DFT results

Ni2Si (Pnma), free-standing 0.76 nm diameter [001] nanowire, 30 atoms per repeat, as Ni20Si10, 300 K, current along the wire / PBEsol on rescaled r2SCAN geometries (remark: not checked against measurements) / G_ball (ΔEF = -0.2 eV) 2.89 G₀ / G_ball (ΔEF = -0.1 eV) 3.09 G₀ / G_ball (ΔEF = +0.1 eV) 2.99 G₀ / G_ball (ΔEF = +0.2 eV) 3.39 G₀